First-principles data

* CaMnFeGe$_2$ (space group #119), (100) face, 3.9 Å film: HSE12s DOS near E$_F$ (about ±0.2 eV) 0.333 states/eV per atom, spin polarization ratio near the Fermi energy 2.89 %, largest single-site spin moment (m$_{max}$) 4.098 Bohr magnetons